Task: estimate the r2SCAN meta-GGA result for NbVNi2 [No. 74].
Answer: mean distance from V to its 14 nearest neighbours 2.776 Å